First-principles data

isolated GaN(100) slab of 8 cation planes built from the B1 (Fm-3m) phase, 2×2 cell, with 3 H2O taken up on each face per 36 Å² cell; r2SCAN+rVV10 (remark: not checked against measurements; it may have no barrier to the lower form; only metastable); avg. cation Bader charge, cation layer no. 1 from surface, avg. of both faces: 1.77 e; avg. cation Bader charge, cation layer no. 2 from surface, avg. of both faces: 1.74 e; avg. cation Bader charge, cation layer no. 3 from surface, avg. of both faces: 1.73 e; avg. cation Bader charge, cation layer no. 4 from surface, avg. of both faces: 1.73 e
isolated ZnO(0001) slab of 6 cation planes built from the P6_3mc wurtzite phase, 2×2 cell, with 4 × (F⁻ added on the positive face and H⁺ added on the negative face) per 36 Å² cell; r2SCAN+rVV10 (remark: not checked against measurements; the relaxation didn't fully converge; without spin, though a triplet is lower in r2SCAN+rVV10); ⟨q$_{Bader}$⟩ of cations in cation layer 1 (numbered from the surface that P points to): 1.46 e; ⟨q$_{Bader}$⟩ of cations in cation layer 2 (numbered from the surface that P points to): 1.29 e; ⟨q$_{Bader}$⟩ of cations in cation layer 3 (numbered from the surface that P points to): 1.27 e; ⟨q$_{Bader}$⟩ of cations in cation layer 4 (numbered from the surface that P points to): 1.27 e; ⟨q$_{Bader}$⟩ of cations in cation layer 5 (numbered from the surface that P points to): 1.27 e; ⟨q$_{Bader}$⟩ of cations in cation layer 6 (numbered from the surface that P points to): 0.97 e
freestanding Hf$_{0.5}$Zr$_{0.5}$O$_2$ membrane with (101) faces and 8 cation layers, derived from the polar oIII polymorph (Pca2_1), polar axis c, Hf and Zr in alternate planes, with 1 × (O added as a peroxide) on each face per 37 Å² cell; r2SCAN+rVV10 (remark: not checked against measurements; it may have no barrier to the lower form; only metastable); ⟨q$_{Bader}$⟩ of cations in cation layer 1 (numbered from the surface that P points to): 2.61 e; ⟨q$_{Bader}$⟩ of cations in cation layer 2 (numbered from the surface that P points to): 2.65 e; ⟨q$_{Bader}$⟩ of cations in cation layer 3 (numbered from the surface that P points to): 2.68 e; ⟨q$_{Bader}$⟩ of cations in cation layer 4 (numbered from the surface that P points to): 2.67 e; ⟨q$_{Bader}$⟩ of cations in cation layer 5 (numbered from the surface that P points to): 2.67 e; ⟨q$_{Bader}$⟩ of cations in cation layer 6 (numbered from the surface that P points to): 2.69 e
a free-standing (0001) film of 4 cation layers cut from hexagonal (P-3m1) La2O3, indexed on a 3.9 × 3.9 × 6.1 Å cell, 2×2 cell, with 1 H2O taken up on each face per 53 Å² cell; r2SCAN+rVV10 (remark: not checked against measurements; it may have no barrier to the lower form; only metastable); avg. cation Bader charge, cation layer no. 1 from surface, avg. of both faces: 2.09 e; avg. cation Bader charge, cation layer no. 2 from surface, avg. of both faces: 2.08 e